compound & case & functional & remark & Coulomb screening function at an internuclear distance of 1.2 Å & Coulomb screening function at an internuclear distance of 1.3 Å & Coulomb screening function at an internuclear distance of 1.4 Å & Coulomb screening function at an internuclear distance of 1.5 Å & Coulomb screening function at an internuclear distance of 1.6 Å & Coulomb screening function at an internuclear distance of 1.8 Å \\
\hline
pair of neutral Hf and Pb atoms in vacuum & lowest state found, E$_{int}$/V$_{nn}$, with V$_{nn}$ the nuclear repulsion energy & scalar-relativistic r2SCAN & not checked against measurements; lacks spin-orbit coupling, which matters here & 0.00200 & 0.00144 & 0.00103 & 0.000736 & 0.000518 & 0.000238 \\